First-principles data

ordered ZrPCl₀.₅Br₀.₅, nanosheet; PBEsol (remark: doubtful); electron affinity (EA): 4.03 eV
SnBiSbTe₄, nanosheet; PBE; electron affinity (EA): 4.35 eV
InSe, nanosheet, biaxial in-plane strain ε = +0.75%; HSE06@PBE; electron affinity (EA): 4.11 eV
ordered W₀.₅Mo₀.₅S₂, nanosheet, biaxial in-plane strain ε = -1.5%; RPBE; electron affinity (EA): 3.75 eV
GeBiScTe₄, nanosheet; LDA (remark: doubtful); electron affinity (EA): 4.96 eV
Sb2S3, sheet; BLYP+D3; electron affinity (EA): 4.65 eV
Ga2S3, sheet; LDA; electron affinity (EA): 6.15 eV
AgPb₄O₄Cl, nanosheet, biaxial in-plane strain ε = +1%; PBEsol; electron affinity (EA): 2.85 eV